| Crystal | System | Theory | Remark | Interatomic distance r(C–Al) to the 4th closest Al atom [Å] | Spring constant along the line from carbon to the 4th closest aluminum atom [eV/Å²] |
|---|---|---|---|---|---|
| wurtzite AlN | C in an interstitial position, charge state -2 | GGA-PBEsol | from a small supercell, whose images affect the defect strongly | 2.02 | 5.7 |